{"compound": "RaAl2Ge2", "space_group": "P4/nmm", "system": "(201) surface", "method": "DFT (r2SCAN)", "surface energy σ [J m-2]": 0.57}